DFT results

Formula	Space group	System	Theory	Remark	Result	expt.
α-LiIO$_3$	-	+1.6% biaxial strain in the (0001) plane	DFT (PBEsol)	without LO-TO splitting	highest-frequency Γ mode without LO–TO splitting 775 cm-1	unstrained LiIO3 (P63): highest zone-centre phonon = 848 cm⁻¹ (single crystal, E1 polar mode, Raman)
HfSi$_2$GeS$_8$	Cmm2	-	DFT (r2SCAN)	doubtful: the result may have an error that comes from the set-up or the analysis	first-shell ⟨d⟩ at the S site 2.443 angstrom	-
Nb$_5$Sn	P2/m	-	DFT (PBEsol)	doubtful: it relaxed to a cell whose proportions differ from the given one's by over 8%	density of states within about 0.4 eV of the Fermi energy 0.843 states/eV per atom	-
CsCo2P2	I4/mmm	+1.6% uniaxial strain along [001], other dimensions held	DFT (r2SCAN)	-	density of states within about 0.2 eV of the Fermi energy 0.444 states/eV per atom; total energy per atom referenced to zero strain 1.328 meV per atom; stress along the uniaxial loading direction (positive for tension) 1.345 GPa	-
CsRbCd$_2$P$_2$	P-3m1	-	PET-OMat-S (machine-learned potential)	-	Hill shear modulus 16.89 GPa; VRH Young's modulus 41.80 GPa; C11 70.75 GPa; C12 23.75 GPa; C13 9.22 GPa; C33 33.89 GPa	-
Ti$_4$As$_5$	I4/m	-	hybrid DFT (HSE06)	-	density of states within about 0.2 eV of the Fermi energy 0.287 states/eV per atom	-
NaCl-type InP	-	-1% biaxial strain in the (110) plane	TASK	-	density of states within about 0.2 eV of the Fermi energy 0.464 states/eV per atom; Fermi-surface average of v$_F$ 7.082 10⁵ m/s	-
WAl	P4/nmm	-	TPSS	-	density of states within about 0.2 eV of the Fermi energy 0.469 states/eV per atom; Fermi-surface average of v$_F$ 4.588 10⁵ m/s	-